At the DFT (r2SCAN) level, ordered In0.8Ga0.2P0.4As0.6 (Cm) shows a hole mass (harmonic mean over directions) of 0.092 m_e.

At the rVV10 level, C6H12 (P21/c) (at 2 GPa) (remark: doubtful) shows a hole mass (harmonic mean over directions) of 1.978 m_e.

At the DFT (r2SCAN) level, F6TiZn (Fm-3m) (remark: doubtful) shows a hole mass (harmonic mean over directions) of 1.237 m_e.

According to DFT (r2SCAN), HgZrF6 (P-31c) (remark: doubtful) has a hole mass (harmonic mean over directions) of 2.156 m_e.

At the HSE06+D3 level, H3LiO2 (C2/m) (+1.5% (001) biaxial strain) (remark: doubtful) shows a hole mass (harmonic mean over directions) of 3.329 m_e.

At the TASK level, CsI5Zn2 (C2) shows a hole mass (harmonic mean over directions) of 1.601 m_e.

At the LAK level, AuSe3ThTl (Cmcm) shows a hole mass (harmonic mean over directions) of 1.266 m_e.

According to DFT-LDA, C20H8N2S4 (P2_1) (pressurized to 6 GPa) has a hole mass (harmonic mean over directions) of 1.233 m_e.

At the GAM level, Bi2O6W (Aea2) shows a hole mass (harmonic mean over directions) of 3.959 m_e.

At the BLYP level, BiMg2P2Pb2SbSr2 (Cm) (using the Sr2Ca2Mg2P2BiSb cell parameters) shows a hole mass (harmonic mean over directions) of 0.406 m_e.

At the BLYP level, GaO3Si (P-31m) (sheared by +0.75% between the [1-100] and [0001] axes) shows a hole mass (harmonic mean over directions) of 0.534 m_e, an energy relative to the unstrained cell of 0.085 meV/atom and a shear stress of 0.291 GPa.

According to rSCAN, F3HLi4 (Pm-3m) has a hole mass (harmonic mean over directions) of 2.148 m_e.